Simulation summary

DFT (PBEsol) run on TiV₄W (F-43m), Ta at the vanadium position (Ta_{V}), 1 in every 16 substituted finished: substitutional energy = 0.51 eV
DFT (PBEsol) run on c-elemental silicon, substitutional Ir (IrSi), 1 in every 54 substituted (remark: doubtful) finished: substitutional energy = 0.29 eV
DFT (PBEsol) run on LiZnCl₃, two-dimensional crystal finished: EA = 3.11 eV
hybrid DFT (HSE06) run on GaAlS₃, neutral S vacancy (VS) (next to 2 Al and 1 Ga) in a sheet, 20-atom supercell finished: thickness between the outermost atoms = 6.645 angstrom, average nearest-neighbor outward relaxation at the defect site = -0.001 angstrom, displacement d_max of the most displaced host atom = 0.500 angstrom
hybrid DFT (HSE06) run on Pd₂Au₁₂AlIn (Cmmm) finished: computed energy gap = 0.00 eV
DFT (r2SCAN) run on NpSb (Fm-3m) (remark: doubtful) finished: bulk elastic modulus = 86 GPa
DFT (PBEsol) run on ZrCrAlC (P-6m2) finished: unit-cell parameter a = 3.071 angstrom, c-axis length = 13.64 angstrom, ρ = 5.432 g/cm^3, mean NN distance = 2.280 angstrom, minimum distance between any two atoms = 1.994 angstrom
DFT (r2SCAN) run on FeCuO₃ (R-3) (remark: not the ground state) finished: formation energy per atom = -1.10 eV/atom
PBEsol+DMFT run on SrAgCrSe₃ (P2₁/m) finished: maximum dynamically screened moment of a d shell in the paramagnetic state = 3.279 Bohr magnetons, maximum instantaneous local moment of a d shell = 3.471 Bohr magnetons
DFT (PBEsol) run on Al₈AsP₃Sb₄ (C2) finished: harmonic average of the effective mass of holes over crystal directions = 0.273 m₀, mixing energy relative to Al₂AsSb and Al₂PSb in the I-42d structure = 1.329 meV atom⁻¹
hybrid DFT (HSE06) run on CoCl₃ (cobaltic chloride), neutral Co vacancy (VCo) in a sheet, 32-atom supercell (remark: doubtful: the cell isn't fully relaxed) finished: ionization energy = 7.78 eV
DFT (PBEsol) run on WRu₂(001) surface (I4₁/amd), 17.6 Å thin film finished: electronic DOS in a window of about ±0.2 eV centered on the Fermi energy = 0.841 states/eV per atom
hybrid DFT (HSE06) run on MgZn3Se2Te2 (Cm), P substituting for Te (next to 2 Mg and 2 Zn), 12.5% P finished: computed maximum bandgap in the neighbourhood of the Fermi energy = 1.415 eV, computed occupied-unoccupied gap = 0.000 eV
hybrid DFT (HSE06) run on K₃Ag₃Sb₂ (R-3m), neutral Ag vacancy (VAg), 32-atom supercell (remark: doubtful: a hybrid seldom loses a moment, so this one has probably kept a false state from its start) finished: computed maximum bandgap in the neighbourhood of the Fermi energy = 1.089 eV, computed occupied-unoccupied gap = 0.000 eV, total spin moment per cell = 0.000 Bohr magnetons, maximum local spin moment = 0.000 Bohr magnetons
hybrid DFT (HSE06) run on Ir₃Al₄ (R-3m), neutral antisite Al on the Ir sublattice (AlIr) (11-fold site), 28-atom supercell, Al-rich conditions (remark: doubtful: it includes the strain energy of another functional's geometry) finished: E_form = -1.55 eV
r2SCAN+D3(BJ)-ATM+SOC run on ZrNb₃N₄(11-20) surface (P-6m2), 6.0 Å thin film (remark: doubtful: it includes the strain energy of another functional's geometry) finished: γ_surf = 2.88 J/m^2
DFT (r2SCAN) run on RuIr₃ (P4/mmm), neutral Ir vacancy (VIr) (next to 12 Ir), 32-atom supercell, Ir-rich conditions finished: E_form = 1.64 eV
SG4 run on Ta₄W₃Mo₄ (C2/m), neutral antisite Ta on the Mo sublattice (TaMo) (next to 3 Mo, 2 Ta and 3 W), vs. pure elements, 44 atoms/cell (remark: doubtful: it includes the strain energy of another functional's geometry) finished: E_form = -0.13 eV
DFT-LDA run on Ti₁₀PtSb₅ (I422), neutral Ti vacancy (VTi) (6-fold site), 32-atom supercell finished: electronic DOS in a window of about ±0.4 eV centered on the Fermi energy = 1.066 states/eV per atom
vdW-DF-cx run on LuHCl (R-3m), sheet, 1 layer finished: electronic DOS in a window of about ±0.2 eV centered on the Fermi energy = 0.150 states/eV per atom
hybrid DFT (HSE06) run on CsAg₃Se₂(100) surface (C2/m), 7.6 Å thin film finished: EA = 2.84 eV
MS0 run on PbS (lead monosulfide) (P2₁/m) finished: computed maximum bandgap in the neighbourhood of the Fermi energy = 1.046 eV, computed occupied-unoccupied gap = 1.046 eV; vs observed: PbS (rock salt): band gap = 0.4 eV (end member of PbS-SrS alloy series)
hybrid DFT (HSE06) run on Sc₂Se₃ (scandium sesquiselenide) (P2₁/m), (010) face, 7.6 Å thin film finished: γ_surf = 0.62 J/m^2
BEEF-vdW run on B1 yttrium(III) nitride, Ru at the Y position (RuY), 12.5% Ru substitution finished: computed maximum bandgap in the neighbourhood of the Fermi energy = 0.840 eV, computed occupied-unoccupied gap = 0.000 eV; vs observed: undoped YN (Fm-3m): band gap = 1.5 eV